Calculations on VCrAs2(010) surface (space group Pmc2_1) (slab thickness = 12.3 Å) with DFT (PBEsol) yield a WF of 3.45 eV.
Calculations on Mn3Pd2Au(010) surface (space group Cmmm) (slab thickness = 18.1 Å) with DFT (PBEsol) yield a mean nearest-neighbor separation of 2.682 Å, a geometric slab thickness excluding atomic radii of 16.38 Å and a min. internuclear distance of 2.633 Å.
With PET-OMAD-S (machine-learned potential), we obtain for ZrPtSi(001) surface (space group Pnma) (slab thickness = 3.8 Å) a specific surface energy of 2.19 J/m2.
With PET-OMAD-S (machine-learned potential), we obtain for Si3Ge2Sn (space group P3m1) a Voigt–Reuss–Hill shear modulus of 36.18 GPa, a VRH Young's modulus of 92.15 GPa, a C11 of 121.8 GPa, a C12 of 42.64 GPa, a C13 of 37.26 GPa and a C33 of 132.7 GPa.
With r2SCAN meta-GGA, we obtain for a sheet of ordered Hf0.5Ti0.5Se2 (space group C2/m) (layer count 1) an E_vac − E_VBM of 5.57 eV.
With DFT (PBE), we obtain for Si substituting for P (next to 1 Ga and 3 In) in InGaAlP3 (space group P3m1) (1 in 12) a cell length a of 3.984 Å, a unit cell dimension c of 9.909 Å, a mean dopant-site bond length (CN = 4) of 2.506 Å and a relative change in volume per atom of 0.417 %.
Calculations on CoB(001) surface (space group Pnma) (slab thickness = 7.8 Å) with DFT (PBEsol) yield a DOS near EF (about ±0.2 eV) of 0.739 states/eV per atom.
Calculations on P incorporated on the S sublattice (P_S) in hexagonal ZnS (substituted fraction x = 1/18) with DFT-LDA (remark: doubtful: it includes the strain energy of another functional's geometry) yield a substitutional energy of 2.65 eV.